Simulation summary

VNbTi₂O₈F₂ in Cm, monoclinic
functional: r2SCAN
remark: doubtful
directional harmonic mean hole mass ⟨1/mh*⟩⁻¹: 3.698 m_0

alpha-Ti3Au in Pm-3m
functional: BLYP
formation enthalpy: -0.22 eV/atom

AlNb₂MoC₃ in R3m, rhombohedral
functional: PET-OMat-S (machine-learned potential)
remark: without LO-TO splitting
highest-frequency Γ mode without LO–TO splitting: 656 cm-1

CdCs₂SbH in P2₁/m, monoclinic
functional: HSE06
calculated E_gap: 2.01 eV

AlZnSbSe in R3m, rhombohedral
functional: PBEsol
bulk modulus: 55 GPa

ordered SnS₁.₇₅Te₀.₂₅ in P3m1, trigonal
functional: rVV10
softest optical mode frequency at q = 0 (negative if unstable): -140.7 cm-1

Al₂Mg₂Se₃Te₂ in P3̄m1, trigonal
functional: PET-OMAD-S+D3(BJ) (machine-learned potential)
elastic tensor component C44: 15.88 GPa
Poisson's ratio (Hill): 0.276

Co₂NbTi₃ in P4/mmm, tetragonal
functional: PET-OMat-S (machine-learned potential)
arithmetic mean of the Voigt and Reuss shear moduli: 43.47 GPa
E_VRH: 118.9 GPa
elastic tensor component C11: 200.9 GPa
elastic tensor component C12: 149.3 GPa
elastic tensor component C13: 117.2 GPa
elastic tensor component C33: 184.8 GPa

HfAgCuRb₂Te₄ in C222, orthorhombic, at 1 GPa
functional: HSE06
calculated min. direct gap: 2.400 eV

GaSF in P3m1, trigonal, at 1 GPa
functional: r2SCAN+D3(BJ)
directional harmonic mean hole mass ⟨1/mh*⟩⁻¹: 1.776 m_0

Pb₂GeO₄ in Pnma, orthorhombic
functional: PBEsol
remark: doubtful
average electron effective mass: 0.49 m_0

FeMnCeGe₂ in I4̄m2, tetragonal
functional: MACE-MPA-0 (machine-learned potential)
softest optical mode frequency at q = 0 (negative if unstable): 94.50 cm-1

chalcopyrite CdGeAs2 in I-42d, +1.5% biaxial strain in the (110) plane
functional: PBEsol
atomic volume: 25.5 Å^3/atom

BiLuO₄ in P2₁/c, monoclinic, -0.5% uniaxial strain along [001]
functional: HSE06
calculated E_gap: 2.38 eV

TiZr₂S₂Se₄ in P3m1, trigonal
functional: LDA
DOS within ~0.2 eV of EF: 0.179 states/eV per atom

A15 NiV₃, on the lattice of V3Ir
functional: PBEsol
remark: doubtful
maximum spin magnetic moment on a single atom: 0.000 μB